formula  space group  case  theory  remark  result
Cu₄ZnPb  P1̄  on the lattice of Cu4ZnGe  r2SCAN  -  mean nearest-neighbour (NN) spacing 2.459 angstrom; ⟨dNN⟩ (Pb site, 12-fold coordination) 2.692 angstrom
KZnAs  P6₃/mmc  on the lattice of RbZnAs  HSE06  -  mean nearest-neighbour (NN) spacing 2.872 angstrom; ⟨dNN⟩ (K site, 12-fold coordination) 3.695 angstrom
Li3Ag2Cu  Amm2  -3% biaxial strain in the (001) plane, other dimensions held  r2SCAN  -  mean nearest-neighbour (NN) spacing 2.657 angstrom; d_min(Ag–first shell) 2.644 angstrom; distance from silver to the furthest atom in its first coordination sphere 2.866 angstrom
In4Al2P5As  P3m1  +1.6% biaxial strain in the (0001) plane, other dimensions held  HSE06  -  mean nearest-neighbour (NN) spacing 2.498 angstrom; d_min(In–first shell) 2.555 angstrom; distance from indium to the furthest atom in its first coordination sphere 2.595 angstrom
C4H5N3Se  P-1  on the lattice of C4H5N3S  r2SCAN+D3(BJ)  -  mean nearest-neighbour (NN) spacing 1.187 angstrom; ⟨dNN⟩ (Se site, 2-fold coordination) 1.927 angstrom
Cd₃Pb₃Se₂Te₄  Cm  on the lattice of Cd3Hg3Se2Te4  HSE06  -  mean nearest-neighbour (NN) spacing 2.847 angstrom; ⟨dNN⟩ (Pb site, 4-fold coordination) 3.172 angstrom
NbW₆Al  P4/mmm  +2.4% biaxial strain in the (001) plane, other dimensions held  r2SCAN  -  mean nearest-neighbour (NN) spacing 2.790 angstrom; d_min(Nb–first shell) 2.785 angstrom; distance from niobium to the furthest atom in its first coordination sphere 2.785 angstrom
AuCd₅Ga₄  R3̄m  on the lattice of AuZn5Ga4  r2SCAN  -  mean nearest-neighbour (NN) spacing 2.676 angstrom; ⟨dNN⟩ (Cd site, 12-fold coordination) 2.851 angstrom
Pu₂Co  P6̄2m  +3.6% biaxial strain in the (0001) plane, other dimensions held  PBEsol  doubtful  mean nearest-neighbour (NN) spacing 2.769 angstrom; d_min(Pu–first shell) 2.669 angstrom; distance from plutonium to the furthest atom in its first coordination sphere 3.775 angstrom
1T-palladium diselenide  -  +1.2% shear strain between [0001] and [1-100]  r2SCAN  -  mean nearest-neighbour (NN) spacing 2.526 angstrom; d_min(Pd–first shell) 2.526 angstrom; distance from palladium to the furthest atom in its first coordination sphere 2.528 angstrom
TiWNiAl₅  P2  +3% uniaxial strain along [010], other dimensions held  r2SCAN  -  mean nearest-neighbour (NN) spacing 2.640 angstrom; d_min(Ni–first shell) 2.639 angstrom; distance from nickel to the furthest atom in its first coordination sphere 2.907 angstrom
FeCo₉Pt₂  P3m1  +3% biaxial strain in the (11-20) plane, other dimensions held  PBEsol  -  mean nearest-neighbour (NN) spacing 2.484 angstrom; d_min(Fe–first shell) 2.531 angstrom; distance from iron to the furthest atom in its first coordination sphere 2.730 angstrom
CaVMnP₂  I4̄m2  -  PBEsol  -  mean nearest-neighbour (NN) spacing 2.461 angstrom; ⟨dNN⟩ (Ca site, 8-fold coordination) 3.013 angstrom
Pu₂Rh₂In  P4/mbm  +1.5% shear strain between [110] and [001]  PBEsol  -  mean nearest-neighbour (NN) spacing 2.774 angstrom; d_min(Pu–first shell) 2.742 angstrom; distance from plutonium to the furthest atom in its first coordination sphere 2.933 angstrom
HgPbMn2Te4  C2/m  on the lattice of HgPbZn2Te4  r2SCAN  -  mean nearest-neighbour (NN) spacing 2.927 angstrom; ⟨dNN⟩ (Mn site, 6-fold coordination) 2.877 angstrom
Cl  C2/m  -  r2SCAN+D3(BJ)  -  mean nearest-neighbour (NN) spacing 1.998 angstrom; a-axis lattice constant 6.566 angstrom; unit cell dimension b 3.866 angstrom; cell length c 4.928 angstrom; average distance from the Cl site to the atoms in its nearest-neighbour shell 1.998 angstrom
Ti₂P  Pnma  on the lattice of V2P  PBEsol  -  mean nearest-neighbour (NN) spacing 2.359 angstrom; average distance from the Ti site to the atoms in its nearest-neighbour shell 2.685 angstrom
Mo₃S₂Te₄  P3m1  on the lattice of Sn3S2Te4  r2SCAN+rVV10  -  mean nearest-neighbour (NN) spacing 2.683 angstrom; ⟨dNN⟩ (Mo site, 6-fold coordination) 2.727 angstrom
4Hb-tantalum diselenide  P6₃/mmc  -2.4% uniaxial strain along [11-20], other dimensions held  r2SCAN+D3(BJ)  -  mean nearest-neighbour (NN) spacing 2.578 angstrom; d_min(Se–first shell) 2.578 angstrom; distance from selenium to the furthest atom in its first coordination sphere 2.597 angstrom
UMn₂Ge₂  I4/mmm  +3.6% biaxial strain in the (001) plane, other dimensions held  PBEsol  -  mean nearest-neighbour (NN) spacing 2.567 angstrom; d_min(Mn–first shell) 2.434 angstrom; distance from manganese to the furthest atom in its first coordination sphere 2.434 angstrom
Fe₃Ni₅  P4/mmm  on the lattice of Pt3Ni5  PBEsol  -  mean nearest-neighbour (NN) spacing 2.550 angstrom; ⟨dNN⟩ (Fe site, 12-fold coordination) 2.590 angstrom
FeCo₄AgGa₂  P4/mmm  on the lattice of FeRh4AgGa2  PBEsol  -  mean nearest-neighbour (NN) spacing 2.571 angstrom; ⟨dNN⟩ (Co site, 14-fold coordination) 2.789 angstrom
GeGa₂Se₄  -  two-dimensional crystal  r2SCAN+rVV10  -  mean nearest-neighbour (NN) spacing 2.546 angstrom; vertical distance between the top and bottom atoms 9.543 angstrom; a-axis lattice constant 3.736 angstrom; ⟨dNN⟩ (Ga site, 6-fold coordination) 2.636 angstrom
indium monosulfide  Pnnm  +2.25% shear strain between [010] and [100]  r2SCAN  -  mean nearest-neighbour (NN) spacing 2.525 angstrom; d_min(S–first shell) 2.521 angstrom; distance from sulfur to the furthest atom in its first coordination sphere 2.563 angstrom